| Crystal | Case | Theory | Remark | Result |
|---|---|---|---|---|
| the reaction Si3H8* → SiH3SiHSiH3* + H* on Si-terminated MnP-type RhSi(011) (axes b < a < c) precovered with 12.6 Si per nm² | 1.58 nm² cell | optB88-vdW//rev-vdW-DF2 | the same calculation in rev-vdW-DF2 missed its lab check on clean surfaces' barriers; the search may have missed a lower arrangement of the layer | transition-state energy relative to the adsorbed reactant 0.29 eV; reverse Ea relative to isolated adsorbed products 1.08 eV; transition-state energy relative to the gas-phase reactant -0.40 eV |
| B-Nb2O5 | O-site Cl (Cl(O)), occupying 8f with 2 Nb neighbours at an average 1.94 Å | HSE06 | the host's gap is unsure; this method missed its lab check | charge-state transition level (0/1+) under the CBM 0.49 eV |
| bilayer of GaSe-type GaInTe2 (Te-In-Ga-Te from the bottom) on GaSe-type GaInTe2 (Te-Ga-In-Te from the bottom) in AbbA BaaB stacking | bottom-up stacking notation, uppercase anions | rev-vdW-DF2 with spin-orbit coupling | not checked against measurements | valence band maximum at 0.18 of the way from Γ to M relative to the upper vacuum level -5.041 eV; VBM weight on layer 1 from the bottom 50 %; VBM weight on layer 2 from the bottom 50 %; conduction band minimum at Γ relative to the top vacuum level -4.324 eV; fraction of the CBM state localized on layer 1 from the bottom 50 %; fraction of the CBM state localized on layer 2 from the bottom 50 % |
| gas-phase oxidative-addition pathway from Ir(CH2CHCH2)(CO)3 + CH3OH to IrH(CH2CHCH2)(CH3O)(CO)3 | - | transition-state theory with Eckart tunneling on PW6B95-D3(BJ)//ωB97X-D3(BJ) | the same calculation in ωB97M-V missed its lab check on rates; may be far slower at low pressure | log₁₀[k∞(100 °C)/(cm³ molec⁻¹ s⁻¹)] -41.2; log₁₀[k∞(200 °C)/(cm³ molec⁻¹ s⁻¹)] -35.6; log₁₀[k∞(300 °C)/(cm³ molec⁻¹ s⁻¹)] -31.8; log₁₀[k∞(400 °C)/(cm³ molec⁻¹ s⁻¹)] -29.1 |